formula & system & theory & remark & result \\
\hline
gaseous IrO2Cl & name: chlorodioxoiridium & B2GP-PLYP-D3(BJ)//ωB97X-D3(BJ) & not checked against measurements & vertical electron affinity 1.81 eV; adiabatic electron affinity 2.38 eV; anion vertical detachment energy 3.36 eV \\
InGaZnO$_4$ with an amorphous structure & O atom (neighbours Ga at 1.79 Å (which has 4 O), Zn at 1.98 Å (3 O), In at 2.11 Å (6 O); 3.61 Å from the defect) at an O vacancy holding one H (charge -1; as H on metal; the missing O was bonded to 1 In, 1 Ga and 2 Zn; nearest metals Ga at 2.0 Å, In at 2.1 Å, Zn at 2.3 Å, Zn at 2.4 Å and In at 3.6 Å) & HSE06 on r2SCAN geometries & such values missed their lab check; a learned potential made the glass; it may ionize in a larger cell; metals trap two of the electrons, and in HSE06 such forms are almost never as stable as charge +1 & quadrupole coupling C_Q of ¹⁷O 4.74 MHz; field-gradient asymmetry η 0.82 \\
the gas-phase reaction SiBr(NMe2)3 → SiBr(NMe2)2 + NMe2 & - & a collision-limit estimate on ωB97M(2)//PBE0-D3(BJ) & not checked against measurements & log10 of an upper bound on the high-pressure rate constant in s⁻¹ (200 °C) -25.5; log10 of an upper bound on the high-pressure rate constant in s⁻¹ (300 °C) -17.6; log10 of an upper bound on the high-pressure rate constant in s⁻¹ (400 °C) -12.0 \\
interstitial O at the coincidence interface of Al3Sc(111) with N-terminated WC-type TaN(0001) & one solute atom per 0.87 nm², matched at 1:4 surface cells, rotated by 0°, TaN strained by -1.6% and -1.6% & r²SCAN & not checked against measurements; an idealized interface, with no sites tried inside the TaN & segregation energy from an interstitial site in bulk Al3Sc (negative if bound) (most stable site) -1.18 eV \\
free-standing (100) slab of polar orthorhombic (Pca21) ZrO$_2$ with 6 cation layers & top and bottom surfaces each with 4 adsorbed H$_2$O per 26 Å² cell, polar direction c & LDA on r2SCAN+rVV10 geometries & the same calculation in r2SCAN+rVV10 missed its lab check & surface energy (mean of both faces, relative to the crystal and free H2O at 0 K) -1.78 J/m2; energy change from the bare film (per H2O taken up, negative if favorable) -1.411 eV \\
Mo(100) with a single Mo adatom & - & GGA-PBEsol & the same calculation in r2SCAN+rVV10 missed its lab check on metal adatoms; probably depends on the cell's size & adsorption energy from the free atom (negative if bound) -6.941 eV \\
Al in place of Hf paired with a vacancy of O at the 180° domain wall on (010) in polar orthorhombic (Pca21) HfO2 & with the tetragonal pattern reversed and the polar layers in register, which is locally Pbca, charge +1, defect at (0, 0, 0) and (0.25, -0.25, -0.25) of the non-polar parent's cell, 3-fold O site, one defect per 53 Å² of wall, wall moving with oxygen crossing the cation plane & PBEsol on r2SCAN+rVV10 geometries & not checked against measurements & barrier for the same area of wall without the defect 0.806 eV \\
bilayer of a-SiO$_2$ on top of a-InGaZnO$_4$ & Ga atom (bonded to 4 O at 1.85 to 1.87 Å; 5.2 Å into the amorphous InGaZnO4 from the interface) in a stack & PBEsol ΔSCF on HSE06 geometries & atoms' shifts narrowly missed their lab check; one small model of the interface & core-level Ga 2p binding-energy shift (relative to the mean line inside the amorphous InGaZnO4) 0.16 eV; initial-state part of the Ga 2p shift (relative to the mean line inside the amorphous InGaZnO4) 0.19 eV; final-state (screening) part of the Ga 2p shift (relative to the mean line inside the amorphous InGaZnO4) -0.03 eV \\
removal of one chlorine atom from an isolated LaCl$_3$(OH$_2$) molecule to leave LaCl$_2$(OH$_2$) & - & CCSD(T)//ωB97X-D3(BJ) & not checked against measurements & bond dissociation energy at 0 K 5.47 eV \\
gas-phase dissociative electron attachment e⁻ + tBuOH → tBu⁻ + OH & parent molecule: tert-butanol & CCSD(T)//ωB97X-D3(BJ) & not checked against measurements & thermochemical threshold energy at 0 K 4.09 eV \\
amorphous Si$_3$N$_4$ surface with 4.3 NH$_2$ nm⁻² and 4.3 NH nm⁻² & reaction N-H* + Ru(EtCp)(NC4H4) → N-Ru(EtCp)* + pyrrole (Ru(EtCp)(NC4H4) = (ethylcyclopentadienyl)(pyrrolyl)ruthenium) at a full inhibitor layer of acetic acid (bound by AcOH + NH2* → C2H3O2* + NH3; 4.3 per nm²), simulation cell cross-section 1.16 nm² & r2SCAN+rVV10 & one patch of a glass that a learned potential made; the slab has a lower form & reacting H-N distance at the transition state (shorter of two) 1.26 Å; reacting H-N distance at the transition state (longer of two) 1.33 Å; reacting Ru-N distance at the transition state (shorter of two) 2.19 Å; reacting Ru-N distance at the transition state (longer of two) 2.33 Å; reacting Ru-C distance at the transition state (shortest of 4) 2.40 Å; reacting Ru-C distance at the transition state (longest of 4) 3.80 Å \\
one O atom on free-standing pristine monolayer 1H-MoS2 & at the transition state for passing through & HSE06-D3(BJ) on r2SCAN+rVV10 geometries & bonds of the sheet break open & calculated gap between the filled and empty levels at Γ (in a periodic sheet of 81 atoms) 1.28 eV \\